Calculated properties

Calculations on the (110) facet of TaRhCoZn in F-43m (8.5 Å film) with PBEsol yield a mean nearest-neighbour distance of 2.491 Å, a slab thickness between the outermost nuclei of 6.823 Å and a shortest interatomic contact of 2.435 Å. With r2SCAN, we obtain for the (010) facet of Hf2TiN in Immm (6.1 Å film) a mean nearest-neighbour distance of 2.152 Å, a slab thickness between the outermost nuclei of 4.419 Å and a shortest interatomic contact of 1.941 Å. With HSE06, we obtain for the (010) facet of Ag2CrGaF8 in Cmmm (3.8 Å film) a mean nearest-neighbour distance of 1.987 Å, a slab thickness between the outermost nuclei of 2.421 Å and a shortest interatomic contact of 1.871 Å. With PBEsol, we obtain for a (001) film of ZrAg4 (about 14 Å thick ({110} on the underlying cubic axes), with Cu for the outermost Ag) a mean nearest-neighbour distance of 2.691 Å, a vertical distance between the top and bottom atoms of 12.38 Å and a substituent–host nearest-neighbor distance in the film of 2.535 Å. With HSE06, we obtain for the (11-20) surface of HgZn2S2Se in R3m (5.9 Å film) a mean nearest-neighbour distance of 2.355 Å, a slab thickness between the outermost nuclei of 4.746 Å and a shortest interatomic contact of 2.268 Å. Calculations on the (110) surface of Zr2Ti2CrN5 in I4mm (4.4 Å film) with r2SCAN (remark: not the ground state) yield a mean nearest-neighbour distance of 2.091 Å, a slab thickness between the outermost nuclei of 2.316 Å and a shortest interatomic contact of 1.971 Å. With HSE06, we obtain for the (11-20) facet of CaHgI2 in R-3m (11.0 Å film) a mean nearest-neighbour distance of 3.196 Å, a slab thickness between the outermost nuclei of 9.339 Å and a shortest interatomic contact of 2.973 Å. With PBEsol, we obtain for the (111) facet of RhNi3 in Pm-3m (4.1 Å film) a mean nearest-neighbour distance of 2.456 Å, a slab thickness between the outermost nuclei of 2.026 Å and a shortest interatomic contact of 2.448 Å. With r2SCAN, we obtain for the (11-20) facet of SrZrPI in R3m (4.0 Å film) a mean nearest-neighbour distance of 2.731 Å, a slab thickness between the outermost nuclei of 3.093 Å and a shortest interatomic contact of 2.528 Å. With r2SCAN, we obtain for the (100) facet of SrPd2Si2 in I4/mmm (10.7 Å film) a mean nearest-neighbour distance of 2.582 Å, a slab thickness between the outermost nuclei of 8.842 Å and a shortest interatomic contact of 2.385 Å. With r2SCAN, we obtain for the (110) surface of Ag2ClBr in I-42d (6.4 Å film) a mean nearest-neighbour distance of 2.554 Å, a slab thickness between the outermost nuclei of 4.997 Å and a shortest interatomic contact of 2.504 Å. With PBEsol, we obtain for a (110) film of Ba3Pd2Ge4 (about 8 Å thick (on the ordered crystal's own axes), with Pt for the outermost Pd) a mean nearest-neighbour distance of 2.674 Å, a vertical distance between the top and bottom atoms of 6.674 Å and a substituent–host nearest-neighbor distance in the film of 2.416 Å.